Simulation summary

We ran DFT-PBEsol on randomly distributed Si vacancies in titanium silicide (TiSi₂) in Fddd, orthorhombic (2.9 per 100 lattice sites, or 4% of the Si sites) and found that its typical Ti–Ti nearest-neighbor distance is 3.16 Å, its typical shortest Ti–Si distance for each Ti atom is 2.53 Å and its typical Si–Si nearest-neighbor distance is 2.51 Å.